Calculated properties

BaCoSi2O6 (P-42_1m); r2SCAN+U (remark: the magnetic order is undecided); highest magnetic moment on any atom: 2.54 μ_B; magnetic polarization J: 0.00 T; energy advantage of parallel spin alignment over the best alternative arrangement: -0.4 meV per magnetic atom
manganese ferrite (P2/m); r2SCAN+U; highest magnetic moment on any atom: 4.14 μ_B; magnetic polarization J: 0.75 T; energy advantage of parallel spin alignment over the best alternative arrangement: -102 meV per magnetic atom [experimental value: MnFe2O4 (Fd-3m): saturation magnetisation = 0.515 T (298 K); MnFe2O4 (spinel, Fd-3m): ordered moment = 4.6 μB (for Mn, 4.2 K, tetrahedral A site, neutron diffraction)]
UO2(OH) (Pna2_1); r2SCAN+rVV10; highest magnetic moment on any atom: 0.89 μ_B; magnetic polarization J: 0.00 T; energy advantage of parallel spin alignment over the best alternative arrangement: -9 meV per magnetic atom
rock-salt manganese mononitride; PBE; highest magnetic moment on any atom: 2.83 μ_B; magnetic polarization J: 0.00 T; absolute value of the spin polarization at EF: 0.0 %; energy advantage of parallel spin alignment over the best alternative arrangement: -80 meV per magnetic atom [experimental value: MnN (θ, tetragonally distorted rocksalt, I4/mmm): ordered moment = 3.3 μB (for Mn, 298 K, neutron powder diffraction)]
Ac3CmSb4 (I4/mmm); r²SCAN; highest magnetic moment on any atom: 6.94 μ_B; magnetic polarization J: 0.00 T; absolute value of the spin polarization at EF: 0.0 %; energy advantage of parallel spin alignment over the best alternative arrangement: -5 meV per magnetic atom
CuNiO2 (C2/m); HSE06; highest magnetic moment on any atom: 1.68 μ_B; magnetic polarization J: 0.00 T
Cs2CrCl5 (P4/mmm); r2SCAN+U; highest magnetic moment on any atom: 2.75 μ_B; magnetic polarization J: 0.00 T; energy advantage of parallel spin alignment over the best alternative arrangement: -12 meV per magnetic atom
Gd2BeO4 (Cmc2_1); r²SCAN; highest magnetic moment on any atom: 6.82 μ_B; magnetic polarization J: 0.00 T; energy advantage of parallel spin alignment over the best alternative arrangement: -4 meV per magnetic atom
Li2Co2GeO5 (Cc); r2SCAN+U; highest magnetic moment on any atom: 2.43 μ_B; magnetic polarization J: 0.00 T; energy advantage of parallel spin alignment over the best alternative arrangement: -26 meV per magnetic atom
MgCoH3 (Pm-3m); r²SCAN; highest magnetic moment on any atom: 1.14 μ_B; magnetic polarization J: 0.00 T; energy advantage of parallel spin alignment over the best alternative arrangement: -208 meV per magnetic atom
Cu3MnO6 (P-3m1); r2SCAN+U; highest magnetic moment on any atom: 2.78 μ_B; magnetic polarization J: 0.40 T; absolute value of the spin polarization at EF: 98 %; energy advantage of parallel spin alignment over the best alternative arrangement: 22 meV per magnetic atom
Rb2CuFeCl6 (R-3m); r2SCAN+rVV10; highest magnetic moment on any atom: 3.89 μ_B; magnetic polarization J: 0.00 T; energy advantage of parallel spin alignment over the best alternative arrangement: -21 meV per magnetic atom
RbCr2F6 (F222); r2SCAN+U; highest magnetic moment on any atom: 3.10 μ_B; magnetic polarization J: 0.00 T; energy advantage of parallel spin alignment over the best alternative arrangement: -5.1 meV per magnetic atom
Cu3O4 (Pnnm); r²SCAN; highest magnetic moment on any atom: 0.25 μ_B; magnetic polarization J: 0.15 T; absolute value of the spin polarization at EF: 95 %; energy advantage of parallel spin alignment over the best alternative arrangement: 11 meV per magnetic atom
CdPd2F6 (P2_1/c); r²SCAN; highest magnetic moment on any atom: 1.36 μ_B; magnetic polarization J: 0.00 T; energy advantage of parallel spin alignment over the best alternative arrangement: -90 meV per magnetic atom
Fe2CoRh (Fm-3m); r²SCAN; highest magnetic moment on any atom: 3.28 μ_B; magnetic polarization J: 2.15 T; absolute value of the spin polarization at EF: 58 %; energy advantage of parallel spin alignment over the best alternative arrangement: 189.1 meV per magnetic atom